DFT results

We ran GGA-PBEsol on a nanosheet of BN (#187) (4 layers thick) (remark: doubtful) and found that its E_vac − E_CBM is 1.69 eV. As measured, BN (cubic, F-43m) has an electron affinity of -0.3 eV.

We ran r²SCAN on the Ga6AsP2Sb3 (10-10) surface (#157) (12.5 Å slab) and found that its E_vac − E_CBM is 3.99 eV.

When the InGaAlAs3 (11-20) surface (#156) (8.2 Å slab) is calculated with GGA-PBEsol, the E_vac − E_CBM is 4.07 eV.

We ran PBE0@PBE on the (100) surface of Mg5ZnO6 (C2/m) (19.0 Å film) and found that its E_vac − E_CBM is 1.16 eV.

When the MgSnN2 (11-20) surface (#160) (5.1 Å slab) is calculated with PBE+D3(BJ), the E_vac − E_CBM is 4.73 eV.

When a nanosheet of 3R-MoSe2 (1 ML) is calculated with WC, the E_vac − E_CBM is 3.75 eV.

We ran r²SCAN on the Y3AlN4 (11-20) surface (#166) (5.0 Å slab) and found that its E_vac − E_CBM is 2.59 eV.

We ran GGA-PBE on the K2MgH2F2 (001) surface (#139) (19.9 Å slab) and found that its E_vac − E_CBM is 0.77 eV.

We ran HSE06@PBE on a nanosheet of SiP (#12) (2 layers thick) and found that its E_vac − E_CBM is 3.70 eV.

We ran GGA-PBEsol on a (001) slab of tetragonal chalcocite (Cu2S) (10.4 Å slab) and found that its E_vac − E_CBM is 3.59 eV. In experiments on Cu2S (phase not stated), the electron affinity is 4.4 eV.

We ran r²SCAN on the GaAlAs2 (100) surface (#31) (6.0 Å slab) and found that its E_vac − E_CBM is 4.85 eV.

When the zinc-blende SiGe (110) surface (5.9 Å layer with hydrogen surface passivation) is calculated with r²SCAN, the E_vac − E_CBM is 3.06 eV.

When the MgCd2SeTe2 (11-20) surface (#156) (4.5 Å slab) is calculated with GGA-PBEsol, the E_vac − E_CBM is 3.38 eV.

We ran HSE on the ScGaN2 (11-20) surface (#156) (10.1 Å slab) and found that its E_vac − E_CBM is 2.00 eV.

When the Al2GaPAs2 (100) surface (#44) (9.9 Å slab) is calculated with GGA-PBE, the E_vac − E_CBM is 4.49 eV.

We ran GGA-PBE on the Ga3AlN4 (11-20) surface (#156) (6.4 Å slab) and found that its E_vac − E_CBM is 3.95 eV.